Task: estimate the r2SCAN+rVV10 result for a Nd3 Pt2(10-11) slab in R-3.
Answer: surface energy 1.11 J/m2

Task: estimate the DD-RSH-CAM with spin-orbit coupling result for Al1 Ga2 In1 O6 in C2/c.
Answer: calculated band gap 5.43 eV

Q: What does r2SCAN+rVV10 give for Ga2 S5 in C2/m?
A: The net moment is 0.00 μB/atom.

Task: estimate the r²SCAN result for Be8 Mg7 P32 Ru1 Si16 in P1.
Answer: shear modulus 38 GPa and Young's modulus 100 GPa

Q: What does HSE give for pyrochlore Lu$_{2}$Sn$_{2}$O$_{7}$?
A: The calculated least direct gap is 4.40 eV.

Q: What does the study of a defect in DD-RSH-CAM (with r2SCAN+rVV10's lattice and size correction) give for a Cl interstitial in P4 S5 in P2$_{1}$?
A: The defect's donor level by DD-RSH-CAM, below the conduction-band bottom is 2.00 eV, the defect's acceptor level by DD-RSH-CAM, above the valence-band top is 2.03 eV and the defect's deepest level by DD-RSH-CAM, from the nearer band edge is 1.97 eV.

Task: estimate the r²SCAN result for Fe2 Ni1 in Cmcm.
Answer: shear modulus 67 GPa and Young's modulus 179 GPa

Task: estimate the band alignment (HSE06, as a correction to r2SCAN+rVV10) result for a Mo2 Se3 Te1(0001) slab in P3m1 (remark: edges about 0.4 eV deeper on a face of like energy).
Answer: margin for making hydrogen at pH 7 by HSE06 0.21 eV, margin for making oxygen at pH 7 by HSE06 -0.51 eV and limiting margin for splitting neutral water by HSE06 at the most stable face -0.51 eV

Task: estimate the DD-RSH-CAM with spin-orbit coupling result for Cd(C$_{4}$H$_{4}$N$_{2}$)(SCN)$_{2}$ in P2$_{1}$/m.
Answer: calculated excess of the least direct gap over the band gap by DD-RSH-CAM 0.09 eV

Task: estimate the r²SCAN result for an As2 Cs2 Pt1(010) slab in Cmcm.
Answer: surface energy 0.18 J/m2

Task: estimate the r2SCAN+rVV10 result for Ca1 Cu3 Se3 in R-3.
Answer: density 5.58 g/cm³, energy above competing phases 53 meV/atom, cohesive energy 3.99 eV/atom and states at Fermi level 0.57 per eV per atom

Task: estimate the the study of adsorption in the RPA (on RPBE's orbitals and r2SCAN's structures) result for the (110) surface of chalcopyrite MgSiP2 in I-42d (sites: 1).
Answer: adsorption energy of H in the RPA 0.16 eV

Task: estimate the r2SCAN+U result for Li3Cr2(PO4)2F2 in P-1.
Answer: largest atomic moment 3.14 μB, magnetisation 0.45 T and lead of parallel spins over the best other order 1 meV per magnetic atom

Task: estimate the r²SCAN result for Ba1 F1 Sb1 Zn1 in P4/nmm.
Answer: density 5.89 g/cm³, energy above competing phases -21 meV/atom and cohesive energy 3.73 eV/atom

Task: estimate the r2SCAN+rVV10 result for Ag18Bi5PdSe18 in P1.
Answer: volume 23.2 Å³/atom

Q: What does RPBE give for a Cu3 O5 Sr2(111) slab in Cmmm?
A: The adsorption energy of whole O2 in RPBE is -0.43 eV.

In experiments on Al (Fm-3m), the bulk modulus is 75.5 GPa (293 K, 99.99% purity).
Task: estimate the r²SCAN result for hexagonal close-packed Al.
Answer: bulk modulus 89 GPa

Task: estimate the r²SCAN result for Sr7Mn4O13 in P21/c.
Answer: volume 14.0 Å³/atom

In experiments on SnTe (Fm-3m), the density is 6.48 g/cm³ and the cohesive energy is 568 kJ/mol, or 2.94 eV per atom (heats of formation).
Q: What does r2SCAN+rVV10 give for rock-salt SnTe in Fm-3m?
A: The density is 6.41 g/cm³, the energy above competing phases is -42 meV/atom and the cohesive energy is 3.24 eV/atom.

Task: estimate the r²SCAN result for Dy2 Hf1 O5 in C2/c (remark: 4f moments left out).
Answer: net moment 0.00 μB/atom

Q: What does RPBE give for a Ga3 Pd1 Zr2(001) slab in Cm?
A: The adsorption energy of N by RPBE is -1.23 eV.

Q: What does r²SCAN give for an Ag2 Cd1 La1(110) slab in Fm-3m?
A: The work function is 3.14 eV.

When GaAs (F-43m) is measured, the surface energy is 0.87 J/m² ((110) face, fracture energy, fracture experiments).
Task: estimate the r²SCAN result for a wurtzite GaAs(11-20) slab in P6$_{3}$mc.
Answer: surface energy 0.63 J/m2

Q: What does r2SCAN+rVV10 give for Bi1 In2 Se1 in I4$_{1}$/amd?
A: The density is 7.84 g/cm³, the energy above competing phases is 45 meV/atom, the cohesive energy is 2.92 eV/atom and the states at Fermi level is 0.28 per eV per atom.